t-phase ZrO2 (space group P42/nmc), εxx = εyy = -3% referred to the polar phase's (111) plane, this phase's own lowest-energy orientation by r2SCAN meta-GGA (remark: not checked against measurements; the tetragonal cell is distorted, and is tetragonal only on average) => smallest pseudocubic lattice constant 5.156 Å, intermediate-length cell edge in the pseudocubic setting 5.173 Å, longest cell edge in the pseudocubic setting 5.401 Å
InGaZnO4 in the amorphous state, O atom (bonded to 1 In, 1 Ga and 2 Zn; 3.72 Å from the defect) at an O vacancy holding one H (charge -1; as H on metal; the missing O was bonded to 1 In, 1 Ga and 2 Zn; nearest metals Zn at 1.9 Å, Zn at 2.1 Å, In at 2.7 Å, Ga at 2.7 Å and Zn at 3.1 Å) by r2SCAN meta-GGA (remark: such values missed their lab check; a learned potential made the glass; metals trap two of the electrons, and in HSE06 such forms are almost never as stable as charge +1) => oxygen-17 quadrupolar coupling C_Q 2.69 MHz, asymmetry parameter of the nuclear quadrupole interaction 0.12
Ru (space group P6_3/mmc), exchange of a solute Co atom with a neighboring Ru vacancy, hop length 2.64 Å, hop vector (0.33, 0.67, 0.5) in units of the lattice vectors a, b, c by PBEsol + a wind-force scattering model (remark: the same calculation in r2SCAN missed its lab check; the functionals differ widely; its sign is often wrong in transition metals) => electron-wind coefficient K = Z*_wind ρ for current along the jump (negative for a push along the electron flow) 92 μΩ·cm
BSG oxide with a 4:15 B-to-Si atomic ratio (simulation cell Si30B8O72), reaction B-O + H2O → B-OH + H-O of one molecule with one B-O bond, at one 1.37 Å bond chosen for a low-energy saddle point, where the B under attack has 3 O neighbours and the leaving O has 1 B and 1 Si, its other bond lying at 124° to this one by transition-state theory on r2SCAN+rVV10 (remark: not checked against measurements; the glass is a bond-switching model; no tunnelling or back reaction) => log₁₀ A (pre-exponential factor A in s⁻¹, with zero-point correction, 900 °C) 13.5
Rh (space group Fm-3m), glide on (111) with slip vector 1/6[11-2], εzz = −3% (z ∥ plane normal), enthalpy at the corresponding fixed σzz by LDA on r2SCAN geometries (remark: not checked against measurements) => unstable SFE with out-of-plane relaxation only 656 mJ/m², γ-surface energy at the full slip vector, atoms relaxed only perpendicular to the slip plane 231 mJ/m²
TiSi (space group Pnma), free-standing (010) nanofilm (thickness 0.18 nm), 1 monolayer, 300 K, transport along [001] by RPBE on rescaled r2SCAN geometries (remark: not checked against measurements; partly reconstructed from the ideal cut; functionals differ widely on its moments) => ballistic conductance per unit width for a Fermi level shift of -0.2 eV 1.12 G₀/nm, ballistic conductance per unit width for a Fermi level shift of -0.1 eV 0.537 G₀/nm, ballistic conductance per unit width for a Fermi level shift of +0.1 eV 0.636 G₀/nm, ballistic conductance per unit width for a Fermi level shift of +0.2 eV 1.24 G₀/nm
HCl-treated amorphous HfO2 (bare before treatment, 0.8 HCl/nm² adsorbed), A = 1.20 nm² per surface cell by r2SCAN+rVV10 (remark: one patch of a glass that a learned potential made) => surface-modification-induced change in vacuum level relative to the electrostatic potential at the slab center 0.08 eV
amorphous In-Ga-Zn oxide (In:Ga:Zn = 3:1:2), Zn atom (bonded to 4 O; 3.41 Å from the defect) at an O vacancy holding one H (charge -1; as H on metal; the missing O was bonded to 2 In and 1 Ga; nearest metals Ga at 1.8 Å, In at 2.2 Å, In at 2.4 Å, Ga at 3.4 Å and Zn at 3.5 Å) by LAK on r2SCAN geometries (remark: such values missed their lab check; a learned potential made the glass; it may ionize in a larger cell; metals trap two of the electrons, and in HSE06 such forms are almost never as stable as charge +1) => QCC C_Q for Zn-67 14.8 MHz
a-SiO2 surface at a coverage of 4.1 Si-CH3 nm⁻², etch step (*O)3Si(CH3) + HF(g) → (*O)2SiF(CH3) + *OH (HF breaking the Si-O back bond), reacting Si initially has nearest neighbors O at 1.61, 1.64 and 1.66 Å and C at 1.84 Å and loses its bond to the one at 1.66 Å, 1.45 nm² cell by r2SCAN+rVV10 (remark: this method missed its lab check on barriers; may include the release of crowding strain; one patch of a glass that a learned potential made; one site of one small amorphous model) => energy barrier from the adsorbed reactants to the transition state 1.21 eV, TS energy relative to isolated reactants 0.77 eV, reverse activation energy 2.45 eV
Ga-Zn-O in the amorphous phase (Ga:Zn at. ratio 1:1), Zn atom (neighbours O at 1.86, 1.87 and 2.02 Å; nearest metal Zn at 2.79 Å; 1.94 Å from the defect) at an O vacancy (charge +1; the missing O was bonded to 1 Ga and 2 Zn; nearest metals Ga at 1.6 Å, Zn at 1.9 Å, Zn at 1.9 Å, Zn at 3.4 Å and Zn at 3.5 Å) by r2SCAN meta-GGA (remark: not checked against measurements; a learned potential made the glass; the isotropic part lacks core polarization; this form is never the stable one in HSE06) => isotropic ⁶⁷Zn hyperfine coupling constant 36.9 MHz, principal ⁶⁷Zn HFCC (smallest in magnitude) 29.5 MHz, intermediate-magnitude principal component of the zinc-67 hyperfine interaction 34.4 MHz, principal ⁶⁷Zn hyperfine coupling constant of largest magnitude 46.8 MHz
first intermediate in the aqueous cleavage of the Zr-N bond of ZrF3-NHZr(OH)3 (a cluster model of the oxidised surface of a nitride of Zr) by H2O2 (keeping its O-O bond), 3 further explicit waters, etchant at 1 mol/L, a path on which the metal first binds the new group; at this point: with the bond whole and a new group other than water on the metal by B3LYP-D4/C-PCM => d(Zr–N) for the bond to the leaving group 2.324 Å
N2H4* → 2 NH2* step on Mo(110) bearing an adlayer of 1.7 (CH3)3CN/nm², lateral cell area: 1.75 nm² by RPBE//rev-vdW-DF2 (remark: the clean surface's cell may differ in width) => ETS(covered) − ETS(clean), both relative to the gas phase 0.07 eV